First-principles data

Within optB86b-vdW, a (110)-oriented cubic YRhPdZn surface (space group No. 216) (4.5 Å thick film) is found to have a density of states within about 0.2 eV of the Fermi level of 0.442 states/eV per atom. Neutral Va_Ir (next to 11 Ir and 1 Mn) in tetragonal MnIr8 (space group No. 139) (27-atom simulation cell, Mn-rich chemical potentials) was studied in mBEEF (remark: doubtful: it includes the strain energy of another functional's geometry), where its defect formation energy equals 2.30 eV. tetragonal CoPt4Ni2Cu (space group No. 99) was studied in vdW-DF-C09, where its density of states within about 0.4 eV of the Fermi level equals 1.234 states/eV per atom, its spin polarisation near the Fermi level equals -34.93 % and its largest spin moment on one atom equals 1.863 μB. Pt_Pd in trigonal Y3PdAg2 (space group No. 164) (1 out of 6) was studied in r2SCAN+SOC, where its substitution energy equals -0.91 eV. S_As (next to 4 Ga) in trigonal Ga5Al3N6As2 (space group No. 156) (1 out of 6) was studied in LDA, where its density of states within about 0.4 eV of the Fermi level equals 0.086 states/eV per atom. Within r2SCAN, tetragonal MnCoFe3Ni3 (space group No. 107) is found to have a density of 8.242 g/cm³, a mean distance to the nearest neighbour of 2.469 Å, a lattice constant a of 4.990 Å, a lattice constant c of 14.80 Å, a mean distance from Mn to its 12 nearest neighbours of 2.554 Å and a mean distance from Co to its 12 nearest neighbours of 2.522 Å. The (100) surface of CaFeIrP2 (space group I-4m2) (7.8 Å film) was studied in r2SCAN (remark: doubtful: the cells may differ in a second way, such as a distortion that only some of them made, so their differences needn't come from the stated change), where its surface energy equals 1.45 J/m². Neutral Au_i in tetragonal Mg3Au12In (space group No. 123) (32 atoms per supercell, pure elements as reference) was studied in PBEsol, where its defect formation energy equals 2.81 eV. Within BLYP, Ge_Nb in trigonal LiNbO3 (1 out of 8) (remark: doubtful: it includes the strain energy of another functional's geometry) is found to have a substitution energy of 7.28 eV. a (101)-oriented tetragonal SrCo2N2 surface (space group No. 140) (12.1 Å thick film) was studied in PBEsol, where its surface energy equals 1.31 J/m². Within PBEsol, Se_P in trigonal InAl3N3P (space group No. 156) (1 out of 4) is found to have a density of states within about 0.4 eV of the Fermi level of 0.078 states/eV per atom. Neutral Zr_Ti (site 2 of 2) in trigonal ZrTi2Sn2S10 (space group No. 156) (45-atom host supercell) was studied in HSE06+D3(BJ), where its calculated widest gap near the Fermi level equals 1.274 eV and its calculated gap between filled and empty levels equals 1.274 eV.